Calculated properties

When V$_3$Mo$_2$ (Fmmm) is calculated with HSE06, the calculated electronic band gap is 0.0 eV.
When InPO$_4$ (indium phosphate) (F$\bar{4}$3m) is calculated with rSCAN (remark: doubtful), the hole effective mass (harmonic mean over directions) is 4.081 m_0.